crystal	symmetry	system	method	remark	result
amorphous ternary oxide containing indium and zinc in a mole ratio of 1 to 3	-	O atom (bonded to 1 In and 3 Zn; 3.86 Å from the defect) at interstitial H (charge +1; as a hydroxyl; nearest metals Zn at 2.4 Å, Zn at 2.5 Å, In at 2.6 Å, In at 2.7 Å and In at 2.7 Å)	LAK on r²SCAN geometries	such values missed their lab check; a learned potential made the glass	¹⁷O QCC (C_Q) 2.02 MHz
BP (boron phosphide)	F-43m	under [110] uniaxial tensile stress	r²SCAN	past the first instability in r2SCAN	smallest Christoffel matrix eigenvalue ρv² over all directions at 22.5% tensile strain 14.4 GPa
MgO (magnesium oxide)	-	B atom occupying a Mg lattice site paired with a F atom occupying an O lattice site, charge -1, spin 1/2, about Cs symmetry, nucleus: Mg with 5 O at 2.02 to 2.42 Å and 1 B at 2.25 Å, 2.25 Å from the atom with the most spin	HSE06	the isotropic part lacks core polarization	²⁵Mg principal hyperfine coupling constant of smallest magnitude -47.3 MHz; intermediate-magnitude principal value of the ²⁵Mg hyperfine tensor -47.3 MHz; largest-magnitude ²⁵Mg A-tensor eigenvalue -54.5 MHz
rutile titanium dioxide	P4_2/mnm	Os atom occupying a Ti lattice site, charge +3, spin 1/2, about D2h symmetry, nucleus: Os with 6 O at 1.84 to 1.88 Å, part of the defect and with the most spin	HSE06	-	net spin within the atom's Voronoi cell 0.680 electrons; N_s↑ − N_s↓ in the atom's PAW sphere 0.040 electrons; atomic p spin population ρ_p (PAW sphere) 0.006 electrons; atomic d spin population ρ_d (PAW sphere) 0.700 electrons; f-orbital spin population in the atom's PAW sphere -0.011 electrons